DFT-LDA predicts that CaCu5-type lanthanum pentanickel (under an applied pressure of 16 GPa) has a density of electronic states g(E) within roughly 0.2 eV on either side of the Fermi level of 1.089 states/eV per atom and a largest local magnetic moment (spin contribution) of 0.000 μB.